Calculated properties

Q: What does HSE06-D3//r²SCAN+rVV10 give for adsorbed HCOOH on fluorinated bixbyite-phase Y2O3(111) with a bridging F density of 3.1 nm⁻² (coverage 0.52 per nm², reacted: split into CHO2 (on Y) and H (on O), 1 O-H bond opened) (remark: not checked against measurements; other products may be lower)?
A: The reactive adsorption energy relative to the gas-phase molecule (negative = exothermic) is -2.70 eV.

Q: What does r²SCAN+rVV10 give for hexafluoroacetylacetone (enol) adsorbed on Ge(100)-(2×1), with one OH and one H on each dimer, and every OH on the same side of the row (coverage 0.78 per nm², reacted: C5H3O3F6 (with OH from the surface, on Ge)) (remark: not checked against measurements; other products may be lower)?
A: The reactive adsorption energy relative to the gas-phase molecule (negative = exothermic) is -0.92 eV.

Q: What does rev-vdW-DF2//r²SCAN+rVV10 give for atomic N adsorbed on hydroxylated α-Al2O3(1-102), with 4.1 terminal OH and 4.1 bridging OH per nm² (coverage 0.82 per nm², reacted: NH (with H from the surface, on Al and O)) (remark: not checked against measurements; other products may be lower)?
A: The reactive adsorption energy relative to the gas-phase molecule (negative = exothermic) is -2.71 eV.

Task: estimate the HSE06-D3//r²SCAN+rVV10 result for Zr(NMe2)4 adsorbed on β-Si3N4(0001) with 6.0 OH and 6.0 NH per nm² (coverage 0.67 per nm², reacted: ZrC8H25N4 (with H from the surface, on O)) (remark: not checked against measurements; the surface is metastable, as it has a lower form; other products may be lower).
Answer: reactive adsorption energy relative to the gas-phase molecule (negative = exothermic) -2.13 eV

Task: estimate the rev-vdW-DF2//r²SCAN+rVV10 result for atomic N adsorbed on GaN(0001), with H on three in four of the top Ga atoms (coverage 0.95 per nm², reacted: NH2 (with H2 from the surface, on Ga)) (remark: not checked against measurements; the slab has an unscreened polarization field; other products may be lower).
Answer: reactive adsorption energy relative to the gas-phase molecule (negative = exothermic) -5.14 eV

Task: estimate the rev-vdW-DF2//r²SCAN+rVV10 result for InMe3 adsorbed on bare amorphous HfO2 (coverage 0.84 per nm², reacted: split into InC2H6 (on O) and CH3 (on Hf), 1 In-C bond opened) (remark: not checked against measurements; one small patch, and a learned potential made the glass; other products may be lower).
Answer: reactive adsorption energy relative to the gas-phase molecule (negative = exothermic) -1.81 eV

Task: estimate the ωB97M-V//r²SCAN+rVV10 result for HBr adsorbed on Si(111) with monolayer OH termination of the top Si atoms (coverage 0.87 per nm², reacted: split into Br (unbound) and H (on O), 1 Br-H bond opened) (remark: not checked against measurements; an idealized termination; other products may be lower).
Answer: reactive adsorption energy relative to the gas-phase molecule (negative = exothermic) -0.48 eV